Relaxed structures from a DFT study of the etch step CH3Cl(g) → CH3 (on 1 Al) + Cl (on 1 Al) (CH3Cl breaking its C-Cl bond) on bare Al(111)

They can include metastable forms and reference structures, such as a clean host or a free molecule. Learned potentials proposed many of the starting structures, and made any amorphous part.

A slab (Al64CClH3), relaxed in r2SCAN+rVV10 with the first 32 atoms held:
69
Lattice="11.281 0 0 -5.6405 9.7696 0 0 0 25" pbc="T T F"
Al 0 1.628 6
Al 2.82 1.628 6
Al 5.641 1.628 6
Al 8.461 1.628 6
Al -1.41 4.071 6
Al 1.41 4.071 6
Al 4.23 4.071 6
Al 7.051 4.071 6
Al -2.82 6.513 6
Al 0 6.513 6
Al 2.82 6.513 6
Al 5.641 6.513 6
Al -4.23 8.956 6
Al -1.41 8.956 6
Al 1.41 8.956 6
Al 4.23 8.956 6
Al 1.41 0.814 8.303
Al 4.23 0.814 8.303
Al 7.051 0.814 8.303
Al 9.871 0.814 8.303
Al 0 3.257 8.303
Al 2.82 3.257 8.303
Al 5.64 3.257 8.303
Al 8.461 3.257 8.303
Al -1.41 5.699 8.303
Al 1.41 5.699 8.303
Al 4.23 5.699 8.303
Al 7.051 5.699 8.303
Al -2.82 8.141 8.303
Al 0 8.141 8.303
Al 2.82 8.141 8.303
Al 5.641 8.141 8.303
Al 0 0 10.591
Al 2.817 0.002 10.587
Al 5.641 0.004 10.586
Al 8.464 0.001 10.589
Al 1.41 2.44 10.588
Al 4.231 2.442 10.589
Al 7.05 2.443 10.589
Al 9.871 2.44 10.588
Al -0.001 4.884 10.576
Al 2.824 4.883 10.585
Al 5.641 4.884 10.588
Al 8.457 4.883 10.586
Al -4.232 7.329 10.589
Al -1.411 7.327 10.578
Al 1.41 7.328 10.578
Al 4.233 7.329 10.588
Al 0.001 1.627 12.908
Al 2.821 1.629 12.906
Al 5.641 1.631 12.909
Al 8.461 1.628 12.906
Al -1.411 4.068 12.894
Al 1.412 4.07 12.892
Al 4.232 4.071 12.909
Al 7.05 4.07 12.908
Al -2.82 6.511 12.896
Al 0 6.513 12.9
Al 2.822 6.513 12.894
Al 5.642 6.513 12.906
Al -4.229 8.956 12.91
Al -1.411 8.959 12.884
Al 1.411 8.958 12.896
Al 4.232 8.956 12.907
Cl 0.103 6.416 16.116
H -0.174 8.762 16.138
H -1.737 7.897 16.187
C -0.724 7.934 16.577
H -0.723 7.996 17.661

A slab (Al64CClH3), relaxed in r2SCAN+rVV10 with the first 32 atoms held:
69
Lattice="11.281 0 0 -5.6405 9.7696 0 0 0 25" pbc="T T F"
Al 0 1.628 6
Al 2.82 1.628 6
Al 5.641 1.628 6
Al 8.461 1.628 6
Al -1.41 4.071 6
Al 1.41 4.071 6
Al 4.23 4.071 6
Al 7.051 4.071 6
Al -2.82 6.513 6
Al 0 6.513 6
Al 2.82 6.513 6
Al 5.641 6.513 6
Al -4.23 8.956 6
Al -1.41 8.956 6
Al 1.41 8.956 6
Al 4.23 8.956 6
Al 1.41 0.814 8.303
Al 4.23 0.814 8.303
Al 7.051 0.814 8.303
Al 9.871 0.814 8.303
Al 0 3.257 8.303
Al 2.82 3.257 8.303
Al 5.64 3.257 8.303
Al 8.461 3.257 8.303
Al -1.41 5.699 8.303
Al 1.41 5.699 8.303
Al 4.23 5.699 8.303
Al 7.051 5.699 8.303
Al -2.82 8.141 8.303
Al 0 8.141 8.303
Al 2.82 8.141 8.303
Al 5.641 8.141 8.303
Al 2.82 -0.001 10.576
Al 5.641 0 10.578
Al 8.463 0.002 10.588
Al 11.279 0.002 10.589
Al -1.41 2.442 10.591
Al 1.406 2.444 10.586
Al 4.232 2.448 10.584
Al 7.054 2.443 10.588
Al 0 4.883 10.589
Al 2.821 4.885 10.589
Al 5.64 4.885 10.59
Al 8.461 4.882 10.588
Al -1.41 7.328 10.579
Al 1.414 7.325 10.586
Al 4.23 7.326 10.589
Al 7.047 7.325 10.585
Al 0 1.629 12.91
Al 2.818 1.633 12.878
Al 5.642 1.632 12.892
Al 8.462 1.629 12.908
Al -1.41 4.07 12.907
Al 1.41 4.073 12.906
Al 4.231 4.072 12.91
Al 7.051 4.072 12.907
Al -2.822 6.513 12.894
Al 0 6.514 12.897
Al 2.822 6.512 12.908
Al 5.639 6.512 12.908
Al -4.233 8.955 12.894
Al -1.412 8.96 12.904
Al 1.413 8.955 12.894
Al 4.231 8.955 12.906
H 4.029 1.515 16.071
Cl -1.338 8.939 16.136
H 2.472 0.66 16.262
C 3.508 0.709 16.582
H 3.58 0.82 17.66
